{"formula": "BeCd2ZnS4", "sg": "R3m", "xc": "GGA-PBEsol", "total (electronic + ionic) dielectric constant": 9.7}
{"formula": "trigonal Sr2YS3", "sg": "No. 164", "xc": "PET-OMat-S (machine-learned potential)", "lowest optical phonon frequency at Γ (imaginary shown as negative) [cm-1]": 97.46}
{"formula": "TiRuGa", "sg": "Imma", "case": "on the lattice of ScRuGa", "xc": "HSE06", "calculated bandgap [eV]": 0.00}
{"formula": "tetragonal NbMoRu", "sg": "No. 129", "xc": "GGA-PBEsol", "density of states N(E) averaged over approximately EF ± 0.2 eV [states/eV per atom]": 0.764, "G_Hill [GPa]": 90.72, "E_VRH [GPa]": 242.4, "C11 [GPa]": 399.8, "C12 [GPa]": 185.0, "C13 [GPa]": 173.3}
{"formula": "Mg2HgZnS4", "sg": "P-4m2", "xc": "PET-MAD-S 1.6 (machine-learned potential)", "lowest optical phonon frequency at Γ (imaginary shown as negative) [cm-1]": 34.62, "κl,avg (300 K) [W/mK]": 3.624, "300 K lattice thermal conductivity (LTC) transverse to the c axis [W/mK]": 4.746, "lattice contribution to the c-axis thermal conductivity at 300 K [W/mK]": 1.380, "mean phonon thermal conductivity κph at 300 K, excluding phonon-isotope scattering [W/mK]": 3.760}
{"formula": "NaCaLaBr6", "sg": "P3", "case": "-1.5% biaxial strain in the (11-20) plane", "xc": "PBEsol+D3", "calculated smallest valence-to-conduction band gap at the same k-point [eV]": 3.194}
{"formula": "cubic LiAsF6 (lithium hexafluoroarsenate)", "sg": "No. 225", "xc": "GGA-PBEsol", "total (electronic + ionic) dielectric constant": 6.2}
{"formula": "monoclinic Cd5MgS6", "sg": "No. 12", "xc": "r²SCAN", "remark": "doubtful", "relative permittivity εr (electronic contribution, averaged over directions)": 7.228, "directionally averaged long-wavelength refractive index": 2.688}
{"formula": "tetragonal AlBN2", "sg": "No. 115", "case": "[100] axis strained uniaxially by -3%", "xc": "rVV10", "calculated smallest valence-to-conduction band gap at the same k-point [eV]": 3.160}
{"formula": "rhombohedral TiSiC2", "sg": "No. 160", "xc": "WC", "remark": "doubtful: it includes the strain energy of another functional's geometry", "E_form [eV per atom]": -0.08}
{"formula": "rhombohedral GaAlO2", "sg": "No. 166", "case": "[1-100] axis strained uniaxially by -1.2%", "xc": "r²SCAN", "lowest optical phonon frequency at Γ (imaginary shown as negative) [cm-1]": 120.7}
{"formula": "tetragonal Ge2Si", "sg": "No. 141", "case": "under biaxial strain of +1% in the (110) plane", "xc": "PBEsol on HSE06 bands + spin-orbit coupling", "remark": "doubtful", "one-third of the trace of the electron mobility tensor at 300 K [cm²/Vs]": 2011, "average in-plane electron mobility at 300 K (strain plane) [cm²/Vs]": 2768, "electron mobility μ⊥ (perpendicular to the strained plane, T = 300 K) [cm²/Vs]": 497.9, "mobility of holes along the normal to the strained plane at T = 300 K [cm²/Vs]": 9986}
{"formula": "tetragonal BeAgVO4", "sg": "No. 82", "xc": "HSE06", "remark": "doubtful", "harmonic average of the effective mass of holes over crystal directions [m_e]": 2.252}
{"formula": "AgHg2GaSeS3", "sg": "Cm", "xc": "PET-OMAD-S (machine-learned potential)", "transverse wave speed cT in a polycrystalline solid [km/s]": 1.617, "elastic Debye temperature θD [K]": 188.4}
{"formula": "triclinic In2SnS5", "sg": "No. 1", "xc": "optPBE-vdW", "volume per atom [Å³ per atom]": 29.9}
{"formula": "orthorhombic WRuIrRh", "sg": "No. 22", "xc": "LDA", "density of states N(E) averaged over approximately EF ± 0.4 eV [states/eV per atom]": 0.807}
{"formula": "rhombohedral Zr2Cu3In2", "sg": "No. 166", "case": "in the Zr2Ir3In2 lattice", "xc": "r²SCAN", "density of states N(E) averaged over approximately EF ± 0.2 eV [states/eV per atom]": 0.634}
{"formula": "wurtzite boron nitride", "case": "[1-100] axis strained uniaxially by +2.4%", "xc": "r²SCAN", "avg. transverse strain εT [%]": -0.206}
{"formula": "Heusler ScPd2Sn", "sg": "Fm-3m", "case": "+3% uniaxial strain along [001], other dimensions held", "xc": "r²SCAN", "mean NN distance [angstrom]": 2.860, "minimum first-shell distance around Sn [angstrom]": 2.860, "distance from Sn to its farthest first-shell neighbor [angstrom]": 2.860}
{"formula": "tetragonal Sn3Ge2C", "sg": "No. 119", "case": "+2% [001] uniaxial strain, lateral dimensions fixed", "xc": "OFR2", "density of states N(E) averaged over approximately EF ± 0.2 eV [states/eV per atom]": 0.150}
{"formula": "tetragonal AgInTe2 (silver indium telluride)", "sg": "No. 122", "case": "pressure: 0.5 GPa", "xc": "HSE06", "a-axis length [angstrom]": 6.507, "c lattice constant [angstrom]": 12.77, "ρ [g/cm³]": 5.870, "mean NN distance [angstrom]": 2.799, "minimum first-shell distance around Ag [angstrom]": 2.797, "distance from Ag to its farthest first-shell neighbor [angstrom]": 2.797, "experiment": "AgInTe2 (chalcopyrite, I-42d) at ambient pressure: a = 6.42, c = 12.59 Å (298 K), density 6.12 g/cm³ (X-ray)"}
{"formula": "wolframite-type indium vanadate", "case": "under biaxial strain of -3% in the (001) plane", "xc": "r²SCAN", "distance from In to its farthest first-shell neighbor [angstrom]": 2.226, "relative change in the (001) interplanar spacing [%]": 2.589}
{"formula": "orthorhombic SrPd2Pt2Ag", "sg": "No. 44", "xc": "r²SCAN", "remark": "without LO-TO splitting", "highest-frequency Γ mode without LO–TO splitting [cm-1]": 246}
{"formula": "orthorhombic Ti5Pd", "sg": "No. 65", "xc": "r²SCAN", "E_form [eV per atom]": -0.18}